DFT results

| compound | case | theory | remark | Si-29 contact hyperfine constant [MHz] | ²⁹Si dipolar hyperfine coupling T (A∥ = a_iso + 2T) [MHz] |
|---|---|---|---|---|---|
| 4H-silicon carbide | P_C–O_i center, 4H polytype, charge 0, spin 1/2, on the quasi-cubic site of C, about C1 symmetry, nucleus: Si with 4 C at 1.88 to 1.90 Å, 2.69 Å from the atom with the most spin | r²SCAN on HSE06 geometries | this charge is never the stable one; probably depends on the cell's size; sensitive to the k-mesh; rough, as it's sensitive to the k-mesh; the isotropic part lacks core polarization | -27.6 | -1.54 |